DFT results

According to r²SCAN+U+rVV10, K2NaScAl2V8Si14O46 (P1, triclinic) has a formation energy of -2.89 eV/atom.